Calculated properties

Q: What does LDA give for rhombohedral ordered Y2Hf1.5Zr0.5O7 in R-3m, no. 166 (remark: doubtful: it includes the strain energy of another functional's geometry)?
A: The energy of mixing from Y2Hf2O7 and Y2Zr2O7 in the Fd-3m structure is 0.202 meV/atom.